DFT results

When the reaction O-H* + HfCl4 → O-HfCl3* + HCl at a full inhibitor layer of aniline (bound by aniline + OH* → C6H6N* + H2O; 4.3 per nm²) on a-InGaZnO4 with a surface OH coverage of 6.9 per nm² (1.16 nm² surface unit cell, gas-phase pressure of 10 Pa) is calculated with transition-state theory on optB88-vdW//r2SCAN+rVV10 (remark: not checked against measurements; from a constrained structure, not a true saddle; one patch of a glass that a learned potential made; the slab has a lower form; the top may be a constrained point on the way into the layer; with estimated vibrations), the log10 of the surface reaction rate constant relative to the adsorbed state, k in s⁻¹, T = 250 °C is -3.1.
We ran transition-state theory on rev-vdW-DF2//r2SCAN+rVV10 on the reaction Mo(NtBu)2(NMe2)* + H2 → MoH(NtBu)(NHtBu)(NMe2)* on methylated amorphous SiO2 (a model of SiOCH), with 2.8 Si-CH3 and 1.4 OH per nm², carrying the product of O-H* + Mo(NtBu)2(NMe2)2 → O-Mo(NtBu)2(NMe2)* + HNMe2 (1.45 nm² surface unit cell, gas-phase pressure of 10 Pa) (remark: not checked against measurements; one patch of a glass that a learned potential made; the reference surface relaxed to a lower form; the slab may have a lower form; with estimated vibrations) and found that its log10 of the surface reaction rate constant relative to the adsorbed state, k in s⁻¹, T = 250 °C is -3.8.
We ran transition-state theory on rev-vdW-DF2//r2SCAN+rVV10 on the reaction [C6H5N]H* + Ru(dmpd)2 → [C6H5N]Ru(dmpd)* + Hdmpd (Ru(dmpd)2 = bis(2,4-dimethylpentadienyl)ruthenium) at a full inhibitor layer of aniline (bound by aniline → C6H6N* + ½ H2; 1.9 per nm²) on bare (0001) face of ruthenium (1.57 nm² surface unit cell, gas-phase pressure of 10 Pa) (remark: not checked against measurements; a spectator ligand has slipped on or left its metal; with estimated vibrations) and found that its log10 of the surface reaction rate constant relative to the adsorbed state, k in s⁻¹, T = 250 °C is -7.4.
We ran transition-state theory on optB88-vdW//r2SCAN+rVV10 on the reaction [C4H9S]* + Hf(MeCp)2Me(OMe) → Me* + [C4H9S]Hf(MeCp)2(OMe) (Hf(MeCp)2Me(OMe) = methoxo(methyl)bis(methylcyclopentadienyl)hafnium) at a full inhibitor layer of butanethiol (bound by BuSH + OH* → C4H9S* + H2O; 3.3 per nm²), less one molecule per cell, on a-HfO2 with a surface OH coverage of 6.7 per nm² (1.19 nm² surface unit cell, gas-phase pressure of 10 Pa) (remark: not checked against measurements; one patch of a glass that a learned potential made; with estimated vibrations) and found that its log10 of the surface reaction rate constant relative to the adsorbed state, k in s⁻¹, T = 250 °C is -3.8.
We ran transition-state theory on optB88-vdW//r2SCAN+rVV10 on the reaction N-H* + Ru(dmpd)2 → N-Ru(dmpd)* + Hdmpd (Ru(dmpd)2 = bis(2,4-dimethylpentadienyl)ruthenium) on (0001) surface of β-Si3N4 with 6.0 OH and 6.0 NH groups per square nanometre (1.50 nm² surface unit cell, gas-phase pressure of 10 Pa) (remark: r2SCAN+rVV10 missed its lab check on sticking probabilities; a higher saddle may lie on the way; the slab has a lower form; with estimated vibrations) and found that its log10 of the surface reaction rate constant relative to the adsorbed state, k in s⁻¹, T = 250 °C is -7.7.
We ran transition-state theory on rev-vdW-DF2//r2SCAN+rVV10 on the reaction SiMe2(C2H4CF3)(NMe2) → SiC6H13NF3* + CH3* (SiMe2(C2H4CF3)(NMe2) = (dimethylamino)dimethyl(3,3,3-trifluoropropyl)silane) on bare (110) face of tungsten (1.13 nm² surface unit cell, gas-phase pressure of 10 Pa) (remark: this method missed its lab check on sticking probabilities; with estimated vibrations) and found that its log10 of the surface reaction rate constant relative to the adsorbed state, k in s⁻¹, T = 250 °C is 4.9.
We ran transition-state theory on ωB97M-V//r2SCAN+rVV10 on the reaction HfCp(NMe2)3 → Hf(C5H5)(NMe2)2* + NMe2* (HfCp(NMe2)3 = (cyclopentadienyl)tris(dimethylamido)hafnium) on a-Ta2O5 with a surface OH coverage of 4.7 per nm² (1.27 nm² surface unit cell, gas-phase pressure of 10 Pa) (remark: r2SCAN+rVV10 missed its lab check on sticking probabilities; one patch of a glass that a learned potential made; the slab has a lower form; with estimated vibrations) and found that its log10 of the surface reaction rate constant relative to the adsorbed state, k in s⁻¹, T = 250 °C is 9.1.
We ran transition-state theory on optB88-vdW//r2SCAN+rVV10 on the reaction MoF6 → MoF5* + F* on bare noncrystalline Al2O3 (1.11 nm² surface unit cell, gas-phase pressure of 10 Pa) (remark: r2SCAN+rVV10 missed its lab check on sticking probabilities; a higher saddle may lie on the way; one patch of a glass that a learned potential made; the adsorbed molecule has a nearly broken bond) and found that its log10 of the surface reaction rate constant relative to the adsorbed state, k in s⁻¹, T = 250 °C is 12.5.
We ran transition-state theory on optB88-vdW//r2SCAN+rVV10 on the reaction ZnEt2 → ZnC2H5* + C2H5* (ZnEt2 = diethylzinc) on bare (110) face of molybdenum (1.12 nm² surface unit cell, gas-phase pressure of 10 Pa) (remark: r2SCAN+rVV10 missed its lab check on sticking probabilities; from a constrained structure, not a true saddle; with estimated vibrations) and found that its log10 of the surface reaction rate constant relative to the adsorbed state, k in s⁻¹, T = 250 °C is -5.3.
When the reaction Si-H* + HfCp(NMe2)3 → Si-NMe2* + HfH(C5H5)(NMe2)2 (HfCp(NMe2)3 = (cyclopentadienyl)tris(dimethylamido)hafnium) on dimerized Si(100)-(2×1) surface saturated with one H atom per dimer atom (1.18 nm² surface unit cell, gas-phase pressure of 10 Pa) is calculated with transition-state theory on optB88-vdW//r2SCAN+rVV10 (remark: r2SCAN+rVV10 missed its lab check on sticking probabilities; a lower path may exist; with estimated vibrations), the log10 of the surface reaction rate constant relative to the adsorbed state, k in s⁻¹, T = 250 °C is 1.6.
We ran transition-state theory on rev-vdW-DF2//r2SCAN+rVV10 on the reaction MoO2Cl2 → MoO2Cl* + Cl* at a full inhibitor layer of CF3COOH (bound by CF3COOH → C2O2F3* + ½ H2; 5.6 per nm²) on clean (100)-oriented TiN surface (1.78 nm² surface unit cell, gas-phase pressure of 10 Pa) (remark: not checked against measurements; a higher saddle may lie on the way; its electronic state is in doubt; with estimated vibrations) and found that its log10 of the surface reaction rate constant relative to the adsorbed state, k in s⁻¹, T = 400 °C is -13.9.
When the reaction RuO3(OH)* + H2 → RuHO3* + H2O on Cu2O(100) with 5.6 bridging OH per nm² (a model of copper's native oxide), carrying the product of O-H* + RuO4 → O-RuO3(OH)* (1.43 nm² surface unit cell, gas-phase pressure of 10 Pa) is calculated with transition-state theory on rev-vdW-DF2//r2SCAN+rVV10 (remark: not checked against measurements; a higher saddle may lie on the way; a lower path may exist; a spin crossing wasn't calculated; its electronic state is in doubt; the precursor's own reaction is doubtful; with estimated vibrations), the log10 of the surface reaction rate constant relative to the adsorbed state, k in s⁻¹, T = 250 °C is -1.2.